Simulation summary

When BaZnTiSe4 (space group P4/nbm) is calculated with HSE06 hybrid DFT, the theoretical smallest direct gap is 3.036 eV. When Ta2NbPtS8 (space group No. 25) is calculated with r2SCAN+rVV10, the density of states within about 0.4 eV of the Fermi level is 0.518 states/eV per atom. We ran HISS on KAg3ZrSe4 (space group P-43m) (+1.6% uniaxial strain along [110], other dimensions held) and found that its theoretical smallest direct gap is 3.215 eV, its energy relative to the unstrained cell is 0.883 meV/atom and its uniaxial stress, positive in tension is 0.571 GPa. We ran r2SCAN meta-GGA on In4AlGaP4Sb2 (space group No. 1) and found that its electron effective mass is 0.08 electron masses. We ran HSE06+BSE on RbI (space group P63/mmc) and found that its binding energy of the lowest direct exciton is 0.661 eV, its energy of the lowest bright exciton is 4.194 eV and its refractive index at 589 nm with excitons is 1.881. Experimentally, RbI (Fm-3m) has an exciton binding energy of 0.5 eV (from Wannier series, n=1 and 2 lines, optical exciton series). Experimentally, RbI (cubic, Fm-3m) has a refractive index of 1.6474 (at 589 nm, 298 K). We ran DFT-LDA on As2S2Se (space group R3m) and found that its hole mass (harmonic mean over directions) is 0.337 m_e. We ran r2SCAN meta-GGA on PbSiO4 (space group No. 13) and found that its volume is 10.5 Å³ per atom. We ran DFT-LDA on Na2PdH6 (space group No. 225) (+2% strain applied along the [001] axis) and found that its theoretical band gap is 2.63 eV.